Relaxed structures from a DFT study of these cases:
- bis(cyclopentadienyl)cobalt adsorbed on a full inhibitor layer of butanethiol (bound by BuSH → C4H9S* + ½ H2; 6.1 per nm²) on bare Co(0001)
- the reaction [C4H9S]* + CoCp2 → C5H5* + [C4H9S]Co(C5H5) (CoCp2 = bis(cyclopentadienyl)cobalt) at a full inhibitor layer of butanethiol (bound by BuSH → C4H9S* + ½ H2; 6.1 per nm²) on bare Co(0001)
- the reaction CoCp2 → Co(C5H5)* + C5H5* (CoCp2 = bis(cyclopentadienyl)cobalt) at a full inhibitor layer of butanethiol (bound by BuSH → C4H9S* + ½ H2; 6.1 per nm²) on bare Co(0001)
- the reaction CoCp2 → C10H9Co* + H* (by C-H scission; CoCp2 = bis(cyclopentadienyl)cobalt) at a full inhibitor layer of butanethiol (bound by BuSH → C4H9S* + ½ H2; 6.1 per nm²) on bare Co(0001)
- bis(cyclopentadienyl)cobalt adsorbed on a full inhibitor layer of butanethiol (bound by BuSH → C4H9S* + ½ H2; 6.1 per nm²), less one molecule per cell, on bare Co(0001)
- the reaction CoCp2 → C10H9Co* + H* (by C-H scission; CoCp2 = bis(cyclopentadienyl)cobalt) at a full inhibitor layer of butanethiol (bound by BuSH → C4H9S* + ½ H2; 6.1 per nm²), less one molecule per cell, on bare Co(0001)
- the reaction [C4H9S]* + CoCp2 → C5H5* + [C4H9S]Co(C5H5) (CoCp2 = bis(cyclopentadienyl)cobalt) at a full inhibitor layer of butanethiol (bound by BuSH → C4H9S* + ½ H2; 6.1 per nm²), less one molecule per cell, on bare Co(0001)
- the reaction CoCp2 → Co(C5H5)* + C5H5* (CoCp2 = bis(cyclopentadienyl)cobalt) at a full inhibitor layer of butanethiol (bound by BuSH → C4H9S* + ½ H2; 6.1 per nm²), less one molecule per cell, on bare Co(0001)

They can include metastable forms and reference structures, such as a clean host or a free molecule. Learned potentials proposed many of the starting structures, and made any amorphous part.

A slab (C42Co113H82S8, net moment 200.1 μB), relaxed in r2SCAN+rVV10 with the first 56 atoms held:
245
Lattice="13.0347 0 0 -6.5174 11.2884 0 0 0 32.5" pbc="T T F"
Co 3.724 0.537 6
Co 10.242 0.537 6
Co -0.466 1.344 6
Co 6.052 1.344 6
Co 1.862 2.15 6
Co 8.38 2.15 6
Co 4.19 2.957 6
Co 10.707 2.957 6
Co 0 3.763 6
Co 6.517 3.763 6
Co 2.328 4.569 6
Co 8.845 4.569 6
Co -1.862 5.375 6
Co 4.655 5.375 6
Co 0.465 6.182 6
Co 6.983 6.182 6
Co -3.724 6.988 6
Co 2.793 6.988 6
Co -1.397 7.794 6
Co 5.121 7.794 6
Co 0.931 8.601 6
Co 7.448 8.601 6
Co -3.259 9.407 6
Co 3.259 9.407 6
Co -0.931 10.213 6
Co 5.586 10.213 6
Co -5.121 11.02 6
Co 1.397 11.02 6
Co 5.121 0.269 8.001
Co 11.638 0.269 8.001
Co 0.931 1.075 8.001
Co 7.448 1.075 8.001
Co 3.259 1.881 8.001
Co 9.776 1.881 8.001
Co -0.931 2.688 8.001
Co 5.586 2.688 8.001
Co 1.397 3.494 8.001
Co 7.914 3.494 8.001
Co 3.724 4.3 8.001
Co 10.242 4.3 8.001
Co -0.465 5.107 8.001
Co 6.052 5.107 8.001
Co 1.862 5.913 8.001
Co 8.38 5.913 8.001
Co -2.328 6.719 8.001
Co 4.19 6.719 8.001
Co 0 7.526 8.001
Co 6.517 7.526 8.001
Co -4.19 8.332 8.001
Co 2.328 8.332 8.001
Co -1.862 9.138 8.001
Co 4.655 9.138 8.001
Co 0.466 9.945 8.001
Co 6.983 9.945 8.001
Co -3.724 10.751 8.001
Co 2.793 10.751 8.001
Co 3.725 0.551 10.027
Co 6.076 1.375 10.042
Co 2.337 4.563 10.038
Co -3.706 7.004 10.049
Co -0.912 10.218 10.036
Co 10.259 0.545 10.068
Co -0.464 1.342 10.099
Co 1.871 2.146 10.064
Co 8.384 2.149 10.092
Co 4.192 2.97 10.077
Co 10.721 2.966 10.079
Co -0.005 3.768 10.077
Co 6.529 3.777 10.065
Co 8.859 4.581 10.061
Co -1.859 5.376 10.073
Co 4.659 5.382 10.055
Co 0.466 6.184 10.069
Co 6.988 6.191 10.069
Co 2.795 6.997 10.065
Co -1.391 7.802 10.061
Co 5.129 7.806 10.051
Co 0.94 8.611 10.063
Co 7.456 8.602 10.066
Co -3.247 9.407 10.062
Co 3.257 9.422 10.074
Co 5.6 10.208 10.085
Co -5.119 11.024 10.053
Co 1.402 11.056 10.088
Co 5.129 0.287 11.889
Co 0.988 1.059 12.013
Co 3.299 1.835 12.009
Co 9.826 1.881 12.021
Co 5.583 2.717 12.029
Co 1.387 3.474 11.99
Co 7.912 3.524 11.995
Co 3.731 4.322 12.022
Co 10.216 4.318 12.035
Co -0.47 5.1 12.028
Co 6.028 5.143 12.008
Co 1.861 5.828 11.975
Co 8.454 5.974 11.989
Co -2.284 6.715 12.024
Co 4.209 6.727 11.993
Co 6.514 7.534 12.026
Co -0.008 7.565 11.998
Co -4.197 8.347 12.007
Co 2.326 8.32 12.012
Co 4.617 9.125 12.014
Co -1.825 9.188 11.989
Co 0.485 9.951 11.994
Co 7.033 9.965 12.021
Co -3.701 10.764 11.979
Co 2.78 10.777 12.007
Co 11.631 0.242 12.056
Co 7.396 1.084 12.141
Co -0.922 2.674 12.079
H 6.943 2.481 12.963
S 2.812 6.836 13.708
C 1.116 11.249 13.696
S 0.524 2.425 13.795
S 4.172 3.014 13.821
S 9.573 3.167 13.838
S 7.164 6.102 13.779
S -0.835 6.434 13.812
S -3.252 9.44 13.777
S 5.683 10.033 13.804
H -0.822 10.158 14.226
C 0.257 10.207 14.281
H 9.706 0.422 14.374
C 2.366 11.014 14.412
C 1.05 9.214 14.936
H 3.466 0.23 15.011
H 2.098 3.768 15.013
H 5.95 4.105 15.001
H 7.844 8.067 14.965
C 2.376 9.72 15.025
H -4.704 10.89 15.043
H 6.081 2.346 15.13
H -2.497 7.56 15.136
C 5.391 3.188 15.211
C 1.073 3.465 15.234
H -1.629 3.986 15.196
H 0.439 4.354 15.205
H -2.711 5.808 15.177
C 7.181 7.241 15.23
C -3.653 10.616 15.165
H -0.231 0.491 15.32
H 11.201 2.242 15.336
C 10.67 3.194 15.329
H 4.246 5.724 15.287
C -1.975 6.609 15.266
C 3.649 6.637 15.35
H 6.173 7.637 15.319
H 0.682 8.254 15.251
H 4.332 7.486 15.409
C 5.561 10.968 15.401
H 11.084 0.118 15.463
H 3.232 9.236 15.465
Co 1.128 10.812 16.066
H 3.738 3.822 16.41
H 1.934 7.434 16.366
H 1.662 1.841 16.5
H 9.014 2.642 16.536
C 0.963 2.684 16.532
C 4.658 3.247 16.543
H 7.22 5.485 16.465
H 2.089 5.704 16.497
H 8.701 6.406 16.478
C 7.616 6.503 16.485
C 2.661 6.634 16.505
H -3.922 8.994 16.54
H -2.312 9.667 16.543
C -3.373 9.94 16.496
H -0.039 2.254 16.611
C 9.824 3.371 16.574
H 9.339 4.35 16.558
H -0.613 5.64 16.625
C -1.198 6.564 16.574
H -0.468 7.38 16.595
H 5.175 9.203 16.573
H 6.842 9.723 16.583
C 5.815 10.091 16.61
H 4.333 2.242 16.831
H 7.114 2.101 16.939
H 5.153 0.277 17.036
C 6.173 0.124 17.339
C 7.209 1.093 17.289
H 5.464 4.971 17.521
H 3.24 0.49 17.629
C 8.416 0.462 17.699
H 9.386 0.925 17.738
H 6.501 3.598 17.656
H 2.231 3.945 17.732
C 5.45 3.892 17.682
H 6.068 7.315 17.719
H -2.688 7.583 17.744
C -3.752 10.794 17.704
H -4.827 10.992 17.676
C 1.226 3.524 17.779
H 0.544 4.38 17.786
H -2.814 5.844 17.781
C -2.097 6.665 17.803
C 7.155 7.202 17.76
H 3.848 7.816 17.838
H 7.554 8.219 17.782
C 0.22 10.185 17.803
H 12.663 0.47 17.929
H 11.081 2.2 17.862
C 10.627 3.197 17.86
H -1.568 3.898 17.859
C 3.315 6.857 17.866
H -0.308 9.249 17.911
C 5.542 10.845 17.909
H 4.5 11.172 17.894
C 1.606 10.398 18.033
H 4.074 6.097 18.06
H 2.325 9.656 18.347
H 1.522 7.599 18.832
H 7.244 5.448 19.041
C 2.311 6.866 19.009
C -3.379 10.15 19.033
H 1.751 1.888 19.106
C 1.071 2.743 19.078
C 9.805 3.391 19.128
C 4.88 3.567 19.056
H 3.842 3.898 19.147
H 1.826 5.893 19.114
C 7.544 6.497 19.052
C -1.348 6.629 19.128
H -3.85 9.17 19.145
H -2.298 10.007 19.112
H 0.053 2.363 19.193
H 4.897 2.487 19.232
H 8.941 2.723 19.152
H 9.428 4.412 19.2
H -0.748 5.72 19.225
H 8.622 6.531 19.215
H -0.671 7.479 19.234
H 5.197 9.129 19.199
C 5.79 10.047 19.182
H 6.838 9.762 19.283
H 1.291 3.37 19.946
H 5.451 4.045 19.854
H 7.067 6.972 19.914
H -3.694 10.768 19.877
H 10.403 3.196 20.022
H -2.042 6.658 19.972
H 2.787 7.106 19.962
H 5.52 10.633 20.064

A slab (C32Co112H72S8, net moment 200.6 μB), relaxed in r2SCAN+rVV10 with the first 56 atoms held:
224
Lattice="13.0347 0 0 -6.5174 11.2884 0 0 0 27.5" pbc="T T F"
Co 3.724 0.537 6
Co 10.242 0.537 6
Co -0.466 1.344 6
Co 6.052 1.344 6
Co 1.862 2.15 6
Co 8.38 2.15 6
Co 4.19 2.957 6
Co 10.707 2.957 6
Co 0 3.763 6
Co 6.517 3.763 6
Co 2.328 4.569 6
Co 8.845 4.569 6
Co -1.862 5.375 6
Co 4.655 5.375 6
Co 0.465 6.182 6
Co 6.983 6.182 6
Co -3.724 6.988 6
Co 2.793 6.988 6
Co -1.397 7.794 6
Co 5.121 7.794 6
Co 0.931 8.601 6
Co 7.448 8.601 6
Co -3.259 9.407 6
Co 3.259 9.407 6
Co -0.931 10.213 6
Co 5.586 10.213 6
Co -5.121 11.02 6
Co 1.397 11.02 6
Co 5.121 0.269 8.001
Co 11.638 0.269 8.001
Co 0.931 1.075 8.001
Co 7.448 1.075 8.001
Co 3.259 1.881 8.001
Co 9.776 1.881 8.001
Co -0.931 2.688 8.001
Co 5.586 2.688 8.001
Co 1.397 3.494 8.001
Co 7.914 3.494 8.001
Co 3.724 4.3 8.001
Co 10.242 4.3 8.001
Co -0.465 5.107 8.001
Co 6.052 5.107 8.001
Co 1.862 5.913 8.001
Co 8.38 5.913 8.001
Co -2.328 6.719 8.001
Co 4.19 6.719 8.001
Co 0 7.526 8.001
Co 6.517 7.526 8.001
Co -4.19 8.332 8.001
Co 2.328 8.332 8.001
Co -1.862 9.138 8.001
Co 4.655 9.138 8.001
Co 0.466 9.945 8.001
Co 6.983 9.945 8.001
Co -3.724 10.751 8.001
Co 2.793 10.751 8.001
Co 3.733 0.547 10.04
Co 10.266 0.546 10.04
Co 6.067 1.364 10.037
Co 1.416 11.032 10.026
Co -0.452 1.344 10.081
Co 1.881 2.15 10.069
Co 8.397 2.173 10.067
Co 4.191 2.97 10.07
Co 10.724 2.969 10.064
Co 0.006 3.771 10.065
Co 6.528 3.789 10.055
Co 2.338 4.57 10.056
Co 8.85 4.591 10.072
Co -1.861 5.379 10.076
Co 4.655 5.39 10.07
Co 0.473 6.189 10.076
Co 6.988 6.194 10.089
Co -3.716 7.005 10.054
Co 2.784 7.001 10.08
Co -1.386 7.803 10.088
Co 5.128 7.801 10.07
Co 0.943 8.596 10.061
Co 7.451 8.603 10.081
Co -3.235 9.398 10.084
Co 3.265 9.399 10.06
Co -0.921 10.213 10.05
Co 5.599 10.201 10.075
Co -5.112 11.022 10.059
Co 5.17 0.282 11.934
Co 0.508 9.963 11.948
Co 2.786 10.767 11.936
Co 11.633 0.263 12.013
Co 0.991 1.074 12.017
Co 7.449 1.073 11.952
Co 3.313 1.824 12.03
Co 9.824 1.841 12
Co -0.925 2.691 12.02
Co 5.629 2.697 11.994
Co 1.39 3.477 12.008
Co 7.881 3.512 12.005
Co 3.751 4.316 12.018
Co 10.19 4.269 12.048
Co -0.466 5.097 11.993
Co 6.018 5.131 12.018
Co 1.89 5.833 12.02
Co 8.426 5.974 12.034
Co -2.34 6.71 12.009
Co 4.173 6.748 12.006
Co 6.498 7.534 12.047
Co -0.007 7.558 12.04
Co -4.212 8.362 12.025
Co 4.619 9.134 12.026
Co 7.02 9.989 12.031
Co -3.702 10.776 11.981
Co 2.316 8.379 12.067
Co -1.784 9.217 12.086
S -0.994 6.497 13.74
S 0.409 2.391 13.782
S 4.167 2.948 13.787
S 9.163 2.979 13.76
S 7.124 6.179 13.837
S 2.449 7.011 13.841
S -3.258 9.464 13.792
S 5.558 10.01 13.822
H 2.956 0.378 14.799
H 11.538 0.819 14.945
H 6.281 3.259 14.94
H 4.365 5.91 14.867
H 3.645 10.982 14.917
H 5.746 1.567 14.977
H 4.436 7.682 15.008
H 8.13 8.001 15.013
C 5.424 2.603 15.112
H -1.97 3.513 15.126
H 2.063 3.542 15.102
H 9.908 4.863 15.07
C 3.789 6.808 15.103
C -3.748 10.648 15.146
C 4.718 11.069 15.103
C 0.989 3.387 15.233
C 10.008 3.783 15.2
H 0.484 4.353 15.159
C 7.323 7.316 15.284
H -1.105 8.27 15.319
H -4.829 10.512 15.25
H -2.513 7.207 15.446
C -1.422 7.228 15.383
H 6.404 7.896 15.368
H -1.947 10.607 16.323
H 0.308 6.541 16.45
C -2.999 10.312 16.424
H 1.121 1.643 16.474
H 9.344 2.19 16.472
H 3.822 2.283 16.494
C 0.671 2.641 16.515
C 4.766 2.838 16.458
C 9.356 3.285 16.477
H 8.308 3.603 16.478
H 4.497 3.897 16.544
H -1.073 5.458 16.55
H 2.487 5.843 16.51
H 8.565 6.015 16.463
C 3.135 6.726 16.474
H 4.883 9.488 16.543
C 5.113 10.558 16.476
H -0.411 2.48 16.581
C -0.78 6.513 16.552
C 7.62 6.56 16.563
H 2.481 7.597 16.614
H -2.994 9.226 16.566
H 6.199 10.649 16.598
H 6.845 5.805 16.737
H 4.796 5.795 17.477
H 3.327 11.183 17.501
H 2.927 0.762 17.559
H 11.144 1.069 17.551
H 5.85 1.355 17.574
C 5.64 2.429 17.638
H 6.609 2.93 17.563
C 4.143 6.663 17.615
H 4.797 7.54 17.57
H -4.481 8.177 17.632
C 4.412 11.286 17.618
H -1.938 3.49 17.726
H 2.239 3.51 17.706
C 10.041 3.784 17.743
H -4.666 10.679 17.728
C -3.608 10.961 17.664
C 1.153 3.377 17.761
H 0.727 4.385 17.772
H 10.039 4.88 17.753
C 7.698 7.507 17.76
H 6.814 8.154 17.771
H -2.299 7.174 17.925
C -1.203 7.162 17.87
H -0.892 8.213 17.866
C -2.891 10.556 18.945
H -1.833 10.829 18.906
H 9.383 2.164 19.024
C 0.787 2.647 19.047
C 4.996 2.759 18.979
C 9.381 3.257 19.01
C 3.476 6.588 18.981
C 4.843 10.757 18.979
H 1.222 1.645 19.066
H 4.025 2.268 19.083
H -0.297 2.532 19.14
H 8.341 3.586 19.075
H 4.831 3.836 19.076
H 2.85 5.696 19.06
H 8.716 6.163 19.129
C -0.641 6.463 19.1
H 0.451 6.452 19.08
C 7.81 6.772 19.089
H -2.946 9.475 19.098
H 4.621 9.69 19.072
H 5.92 10.884 19.122
H -0.98 5.426 19.154
H 6.958 6.102 19.235
H 2.836 7.458 19.152
H 5.621 2.44 19.815
H 4.212 6.553 19.788
H -3.327 11.041 19.82
H 4.336 11.275 19.796
H 1.142 3.185 19.929
H 9.896 3.606 19.908
H 7.838 7.467 19.93
H -0.954 6.964 20.018
